Computed values

silicon (Si), Te–vacancy pair (VSi–TeSi), charge +1, spin 1/2, about Cs symmetry, nucleus: Si with 4 Si at 2.35 to 2.36 Å, 5.9 Å from the atom with the most spin / DD-PBE0 on HSE06 geometries (remark: the isotropic part lacks core polarization) / isotropic hyperfine constant a(²⁹Si): -10.3 MHz / axial spin-dipolar term b of the ²⁹Si A-tensor (A∥ = a_iso + 2b): -1.87 MHz
4H-silicon carbide, Ni interstitial (Ni_i), 4H polytype, charge +2, spin 1, about C3v symmetry, nucleus: Si with 4 C at 1.87 to 1.93 Å, 3.78 Å from the atom with the most spin, mean of 3 alike / DD-PBE0 on HSE06 geometries (remark: the isotropic part lacks core polarization) / isotropic hyperfine constant a(²⁹Si): -5.27 MHz / axial spin-dipolar term b of the ²⁹Si A-tensor (A∥ = a_iso + 2b): -1.06 MHz